First-principles data

## Al1 As1 Si1 Te3 Zn1 (space group Cm)
HSE06 results
calculated minimum vertical gap between the valence and conduction bands: 0.51 eV
density ρ: 4.91 g/cm3
ΔE vs. competing phases: 80 meV/atom

## ZnBeS2 (space group R3m)
HSE06 results
calculated minimum vertical gap between the valence and conduction bands: 4.53 eV

## B3 beryllium sulfide
HSE06 results
calculated minimum vertical gap between the valence and conduction bands: 6.80 eV

## As4 Na6 Ni1 W1 (space group I222)
HSE06 results
calculated minimum vertical gap between the valence and conduction bands: 1.16 eV

## Be2 Mg1 S3 (space group Cc)
HSE06 results
calculated minimum vertical gap between the valence and conduction bands: 4.36 eV
density ρ: 2.29 g/cm3
ΔE vs. competing phases: 64 meV/atom

## Sc1 Si1 Te3 (space group R-3)
HSE06 results
calculated minimum vertical gap between the valence and conduction bands: 1.80 eV
density ρ: 4.56 g/cm3
ΔE vs. competing phases: -35 meV/atom

## Al1 F5 Sn1 (space group P2_12_12_1)
r2SCAN0 results
calculated minimum vertical gap between the valence and conduction bands: 7.03 eV
density ρ: 4.24 g/cm3
ΔE vs. competing phases: 19 meV/atom

## ordered W0.5Mo0.5Se1.5S0.5 (space group P3m1)
HSE06 results
calculated minimum vertical gap between the valence and conduction bands: 1.33 eV